Relaxed structures from a DFT study of these cases:
- I in place of one Ru atom in the top plane of the Ru(10-11) surface
- I in place of one Ru atom 0.3 Å below the Ru(10-11) surface
- I in place of one Ru atom 2.3 Å below the Ru(10-11) surface
- I in place of one Ru atom 4.4 Å below the Ru(10-11) surface

They can include metastable forms, forms that only their symmetry keeps from distorting, and reference structures, such as a clean host or a free molecule. Many lattices were held, and may come from another functional. Learned potentials proposed many of the starting structures, and made any amorphous part.

A slab (1 I and 59 Ru atoms), relaxed in rev-vdW-DF2 with the first 20 atoms held:
60
Lattice="8.3445 0 0 -2.6488 7.9129 0 0 0 24.1" pbc="T T F"
Ru 7.756 1.501 5.5
Ru 5.557 3.083 5.5
Ru 3.358 4.666 5.5
Ru 1.16 6.248 5.5
Ru -1.039 7.831 5.5
Ru 4.023 0.952 5.843
Ru 1.825 2.535 5.843
Ru -0.374 4.117 5.843
Ru 5.772 5.7 5.843
Ru 3.573 7.283 5.843
Ru 5.997 1.376 7.556
Ru 3.798 2.958 7.556
Ru 1.6 4.541 7.556
Ru -0.599 6.123 7.556
Ru 5.547 7.706 7.556
Ru 2.264 0.827 7.899
Ru 0.066 2.41 7.899
Ru 6.212 3.992 7.899
Ru 4.013 5.575 7.899
Ru 1.814 7.158 7.899
Ru 4.24 1.251 9.621
Ru 2.038 2.831 9.615
Ru -0.159 4.418 9.622
Ru 5.988 5.996 9.618
Ru 3.785 7.582 9.618
Ru 0.508 0.705 9.965
Ru 6.649 2.287 9.963
Ru 4.451 3.866 9.957
Ru 2.253 5.447 9.957
Ru 0.058 7.03 9.963
Ru 2.478 1.119 11.661
Ru 0.275 2.705 11.661
Ru 6.43 4.297 11.668
Ru 4.227 5.873 11.664
Ru 2.033 7.461 11.667
Ru 7.096 0.574 12.013
Ru 4.889 2.164 12.028
Ru 2.694 3.742 12.018
Ru 0.501 5.323 12.028
Ru -1.708 6.911 12.013
Ru 0.716 0.995 13.743
Ru 4.661 4.161 13.75
Ru 2.466 5.738 13.75
Ru 6.873 2.565 13.763
Ru 0.25 7.331 13.764
Ru 5.325 0.44 14.09
Ru 3.124 2.025 14.055
Ru 0.928 3.606 14.055
Ru -1.271 5.191 14.093
Ru 4.888 6.79 14.081
Ru 7.322 0.895 15.725
Ru 5.094 2.476 15.727
Ru 2.931 4.071 15.749
Ru 0.733 5.617 15.728
Ru -1.473 7.232 15.727
Ru 5.323 5.042 16.01
Ru 3.093 6.647 16.009
Ru 3.601 0.341 16.052
Ru -0.817 3.518 16.053
I 0.984 1.397 17.501

A slab (1 I and 59 Ru atoms), relaxed in rev-vdW-DF2 with the first 20 atoms held:
60
Lattice="8.3445 0 0 -2.6488 7.9129 0 0 0 24.1" pbc="T T F"
Ru 7.756 1.501 5.5
Ru 5.557 3.083 5.5
Ru 3.358 4.666 5.5
Ru 1.16 6.248 5.5
Ru -1.039 7.831 5.5
Ru 4.023 0.952 5.843
Ru 1.825 2.535 5.843
Ru -0.374 4.117 5.843
Ru 5.772 5.7 5.843
Ru 3.573 7.283 5.843
Ru 5.997 1.376 7.556
Ru 3.798 2.958 7.556
Ru 1.6 4.541 7.556
Ru -0.599 6.123 7.556
Ru 5.547 7.706 7.556
Ru 2.264 0.827 7.899
Ru 0.066 2.41 7.899
Ru 6.212 3.992 7.899
Ru 4.013 5.575 7.899
Ru 1.814 7.158 7.899
Ru 4.239 1.25 9.624
Ru 2.039 2.833 9.617
Ru -0.159 4.417 9.623
Ru 5.988 5.996 9.616
Ru 3.786 7.582 9.615
Ru 0.507 0.704 9.964
Ru 6.65 2.287 9.962
Ru 4.452 3.865 9.955
Ru 2.254 5.45 9.956
Ru 0.059 7.033 9.963
Ru 2.476 1.118 11.657
Ru 0.277 2.705 11.652
Ru 6.428 4.294 11.669
Ru 4.228 5.874 11.661
Ru 2.034 7.461 11.669
Ru 7.1 0.577 12.013
Ru 4.888 2.163 12.034
Ru 2.696 3.744 12.016
Ru 0.502 5.322 12.033
Ru -1.707 6.908 12.01
Ru 2.47 5.741 13.748
Ru 0.715 0.991 13.752
Ru 6.869 2.577 13.754
Ru 4.657 4.163 13.75
Ru 0.264 7.333 13.754
Ru 3.137 2.023 14.042
Ru 0.928 3.609 14.042
Ru 5.347 0.445 14.11
Ru -1.275 5.211 14.101
Ru 4.872 6.772 14.066
Ru 7.34 0.909 15.722
Ru 5.121 2.489 15.737
Ru 0.728 5.625 15.73
Ru -1.474 7.239 15.718
Ru 2.922 4.065 15.789
Ru -0.822 3.492 16.044
Ru 5.33 5.057 16.009
Ru 3.11 6.65 16.013
Ru 3.59 0.304 16.058
I 1.86 2.026 17.283

A slab (1 I and 59 Ru atoms), relaxed in rev-vdW-DF2 with the first 20 atoms held:
60
Lattice="8.3445 0 0 -2.6488 7.9129 0 0 0 24.1" pbc="T T F"
Ru 7.756 1.501 5.5
Ru 5.557 3.083 5.5
Ru 3.358 4.666 5.5
Ru 1.16 6.248 5.5
Ru -1.039 7.831 5.5
Ru 4.023 0.952 5.843
Ru 1.825 2.535 5.843
Ru -0.374 4.117 5.843
Ru 5.772 5.7 5.843
Ru 3.573 7.283 5.843
Ru 5.997 1.376 7.556
Ru 3.798 2.958 7.556
Ru 1.6 4.541 7.556
Ru -0.599 6.123 7.556
Ru 5.547 7.706 7.556
Ru 2.264 0.827 7.899
Ru 0.066 2.41 7.899
Ru 6.212 3.992 7.899
Ru 4.013 5.575 7.899
Ru 1.814 7.158 7.899
Ru 4.239 1.251 9.62
Ru 2.041 2.833 9.617
Ru -0.16 4.416 9.627
Ru 5.988 5.999 9.615
Ru 3.787 7.58 9.614
Ru 0.509 0.708 9.962
Ru 6.652 2.286 9.962
Ru 4.451 3.868 9.957
Ru 2.253 5.447 9.956
Ru 0.059 7.033 9.963
Ru 2.477 1.127 11.654
Ru 0.276 2.703 11.662
Ru 6.434 4.299 11.661
Ru 4.228 5.873 11.663
Ru 2.033 7.458 11.667
Ru 7.097 0.571 12.009
Ru 4.888 2.165 12.027
Ru 2.694 3.748 12.022
Ru 0.505 5.32 12.035
Ru -1.704 6.917 12.016
Ru 6.866 2.576 13.732
Ru 4.67 4.159 13.741
Ru 0.263 7.34 13.746
Ru 0.713 0.996 13.775
Ru 2.461 5.734 13.77
Ru 5.345 0.444 14.086
Ru 3.113 2.023 14.06
Ru 0.919 3.594 14.059
Ru -1.262 5.207 14.102
Ru 4.874 6.765 14.065
Ru 7.332 0.898 15.711
Ru 5.082 2.462 15.733
Ru -1.485 7.267 15.717
Ru 2.965 4.085 15.771
Ru 0.729 5.643 15.759
Ru 3.578 0.333 16.027
Ru 5.335 5.061 16.008
Ru 3.131 6.698 16.019
Ru -0.905 3.487 16.057
I 1.137 3.85 17.761

A slab (1 I and 59 Ru atoms), relaxed in rev-vdW-DF2 with the first 20 atoms held:
60
Lattice="8.3445 0 0 -2.6488 7.9129 0 0 0 24.1" pbc="T T F"
Ru 7.756 1.501 5.5
Ru 5.557 3.083 5.5
Ru 3.358 4.666 5.5
Ru 1.16 6.248 5.5
Ru -1.039 7.831 5.5
Ru 4.023 0.952 5.843
Ru 1.825 2.535 5.843
Ru -0.374 4.117 5.843
Ru 5.772 5.7 5.843
Ru 3.573 7.283 5.843
Ru 5.997 1.376 7.556
Ru 3.798 2.958 7.556
Ru 1.6 4.541 7.556
Ru -0.599 6.123 7.556
Ru 5.547 7.706 7.556
Ru 2.264 0.827 7.899
Ru 0.066 2.41 7.899
Ru 6.212 3.992 7.899
Ru 4.013 5.575 7.899
Ru 1.814 7.158 7.899
Ru 4.238 1.25 9.62
Ru 2.042 2.837 9.623
Ru -0.16 4.415 9.619
Ru 5.987 5.995 9.614
Ru 3.785 7.581 9.614
Ru 0.511 0.71 9.963
Ru 6.65 2.287 9.96
Ru 4.452 3.863 9.956
Ru 2.25 5.448 9.957
Ru 0.057 7.032 9.96
Ru 2.482 1.127 11.669
Ru 0.28 2.71 11.669
Ru 6.413 4.286 11.682
Ru 4.228 5.874 11.663
Ru 2.029 7.442 11.682
Ru 7.094 0.58 12.01
Ru 4.893 2.154 12.012
Ru 2.696 3.746 12.018
Ru 0.49 5.324 12.01
Ru -1.701 6.911 12.008
Ru 4.647 4.166 13.732
Ru 2.476 5.726 13.733
Ru 0.718 1 13.752
Ru 6.855 2.564 13.758
Ru 0.257 7.317 13.757
Ru 5.328 0.439 14.092
Ru 3.109 2.02 14.06
Ru 0.928 3.59 14.061
Ru -1.276 5.192 14.085
Ru 4.871 6.769 14.069
Ru 7.317 0.912 15.741
Ru 5.113 2.48 15.746
Ru 0.723 5.642 15.736
Ru -1.456 7.232 15.738
Ru 3.575 0.318 16.022
Ru 1.388 1.929 16.043
Ru -0.831 3.497 16.018
Ru 5.28 5.112 16.027
Ru 3.162 6.604 16.027
I 3.002 4.033 17.308

A slab (1 I and 59 Ru atoms), relaxed in rev-vdW-DF2 with the first 20 atoms held:
60
Lattice="8.3445 0 0 -2.6488 7.9129 0 0 0 24.1" pbc="T T F"
Ru 7.756 1.501 5.5
Ru 5.557 3.083 5.5
Ru 3.358 4.666 5.5
Ru 1.16 6.248 5.5
Ru -1.039 7.831 5.5
Ru 4.023 0.952 5.843
Ru 1.825 2.535 5.843
Ru -0.374 4.117 5.843
Ru 5.772 5.7 5.843
Ru 3.573 7.283 5.843
Ru 5.997 1.376 7.556
Ru 3.798 2.958 7.556
Ru 1.6 4.541 7.556
Ru -0.599 6.123 7.556
Ru 5.547 7.706 7.556
Ru 2.264 0.827 7.899
Ru 0.066 2.41 7.899
Ru 6.212 3.992 7.899
Ru 4.013 5.575 7.899
Ru 1.814 7.158 7.899
Ru 4.241 1.25 9.622
Ru 2.042 2.838 9.626
Ru -0.159 4.417 9.62
Ru 5.986 5.994 9.608
Ru 3.785 7.582 9.611
Ru 0.514 0.708 9.961
Ru 6.652 2.289 9.961
Ru 4.448 3.859 9.954
Ru 2.252 5.45 9.957
Ru 0.06 7.035 9.961
Ru 2.483 1.126 11.674
Ru 0.287 2.713 11.661
Ru 6.409 4.282 11.677
Ru 4.23 5.874 11.652
Ru 2.028 7.44 11.685
Ru 7.097 0.583 12.008
Ru 4.896 2.149 12.029
Ru 2.702 3.744 12.02
Ru 0.487 5.328 12.026
Ru -1.705 6.903 11.996
Ru 0.715 0.997 13.728
Ru 6.879 2.578 13.748
Ru 4.652 4.172 13.748
Ru 2.483 5.726 13.74
Ru 0.258 7.325 13.746
Ru 4.872 6.778 14.035
Ru 5.311 0.458 14.1
Ru 3.104 2.028 14.072
Ru 0.944 3.587 14.088
Ru -1.27 5.193 14.07
Ru 7.305 0.893 15.733
Ru 0.74 5.669 15.722
Ru -1.481 7.214 15.724
Ru 5.16 2.516 15.753
Ru 1.301 1.902 16.043
Ru -0.802 3.513 16.02
Ru 5.233 5.155 16.03
Ru 3.201 6.575 16.011
Ru 3.591 0.299 16.071
I 3.343 2.484 17.739

A slab (1 I and 59 Ru atoms), relaxed in rev-vdW-DF2 with the first 20 atoms held:
60
Lattice="8.3445 0 0 -2.6488 7.9129 0 0 0 24.1" pbc="T T F"
Ru 7.756 1.501 5.5
Ru 5.557 3.083 5.5
Ru 3.358 4.666 5.5
Ru 1.16 6.248 5.5
Ru -1.039 7.831 5.5
Ru 4.023 0.952 5.843
Ru 1.825 2.535 5.843
Ru -0.374 4.117 5.843
Ru 5.772 5.7 5.843
Ru 3.573 7.283 5.843
Ru 5.997 1.376 7.556
Ru 3.798 2.958 7.556
Ru 1.6 4.541 7.556
Ru -0.599 6.123 7.556
Ru 5.547 7.706 7.556
Ru 2.264 0.827 7.899
Ru 0.066 2.41 7.899
Ru 6.212 3.992 7.899
Ru 4.013 5.575 7.899
Ru 1.814 7.158 7.899
Ru 4.232 1.247 9.633
Ru 2.048 2.845 9.624
Ru -0.161 4.409 9.633
Ru 5.979 5.995 9.609
Ru 3.787 7.573 9.608
Ru 0.505 0.701 9.971
Ru 6.651 2.281 9.954
Ru 4.455 3.87 9.968
Ru 2.256 5.452 9.968
Ru 0.052 7.031 9.954
Ru 2.516 1.133 11.626
Ru 0.277 2.745 11.626
Ru 6.426 4.28 11.682
Ru 4.234 5.882 11.682
Ru 2.019 7.452 11.682
Ru 7.055 0.579 11.984
Ru 4.896 2.168 12.025
Ru 2.697 3.747 12.037
Ru 0.503 5.33 12.025
Ru -1.689 6.874 11.984
Ru 6.816 2.627 13.788
Ru 4.683 4.153 13.776
Ru 2.452 5.758 13.776
Ru 0.328 7.297 13.788
I 0.69 0.958 13.877
Ru 5.361 0.454 14.108
Ru 3.18 2.06 14.111
Ru 0.945 3.668 14.112
Ru -1.27 5.227 14.109
Ru 4.828 6.706 14.14
Ru 5.133 2.487 15.797
Ru 2.911 4.043 15.795
Ru 0.73 5.656 15.797
Ru 7.243 0.933 15.88
Ru -1.413 7.164 15.88
Ru 3.596 0.331 16.064
Ru -0.827 3.514 16.064
Ru 5.324 5.068 16.075
Ru 3.117 6.657 16.075
Ru 1.425 1.979 16.207

A slab (1 I and 59 Ru atoms), relaxed in rev-vdW-DF2 with the first 20 atoms held:
60
Lattice="8.3445 0 0 -2.6488 7.9129 0 0 0 24.1" pbc="T T F"
Ru 7.756 1.501 5.5
Ru 5.557 3.083 5.5
Ru 3.358 4.666 5.5
Ru 1.16 6.248 5.5
Ru -1.039 7.831 5.5
Ru 4.023 0.952 5.843
Ru 1.825 2.535 5.843
Ru -0.374 4.117 5.843
Ru 5.772 5.7 5.843
Ru 3.573 7.283 5.843
Ru 5.997 1.376 7.556
Ru 3.798 2.958 7.556
Ru 1.6 4.541 7.556
Ru -0.599 6.123 7.556
Ru 5.547 7.706 7.556
Ru 2.264 0.827 7.899
Ru 0.066 2.41 7.899
Ru 6.212 3.992 7.899
Ru 4.013 5.575 7.899
Ru 1.814 7.158 7.899
Ru 4.228 1.253 9.635
Ru 2.08 2.848 9.566
Ru -0.159 4.459 9.566
Ru 5.991 5.989 9.634
Ru 3.791 7.586 9.644
Ru 0.511 0.653 9.939
Ru 6.603 2.275 9.939
Ru 4.456 3.882 9.974
Ru 2.261 5.461 9.978
Ru 0.069 7.04 9.974
Ru 2.541 1.086 11.709
I 0.296 2.731 11.696
Ru 6.368 4.337 11.71
Ru 4.241 5.872 11.688
Ru 2.022 7.469 11.688
Ru 7.063 0.539 12.056
Ru 4.913 2.169 12.053
Ru 2.761 3.771 12.059
Ru 0.5 5.397 12.058
Ru -1.702 6.931 12.053
Ru 4.681 4.167 13.825
Ru 2.465 5.744 13.806
Ru 0.266 7.344 13.824
Ru 0.724 0.958 13.876
Ru 6.823 2.573 13.876
Ru 5.317 0.44 14.12
Ru 3.116 2.037 14.132
Ru -1.257 5.184 14.132
Ru 4.875 6.764 14.119
Ru 0.953 3.643 14.229
Ru 7.313 0.885 15.802
Ru 5.126 2.489 15.791
Ru 2.947 4.078 15.826
Ru 0.732 5.672 15.826
Ru -1.467 7.234 15.791
Ru 3.578 0.339 16.096
Ru 1.389 1.913 16.122
Ru -0.826 3.506 16.122
Ru 5.33 5.084 16.097
Ru 3.121 6.656 16.088
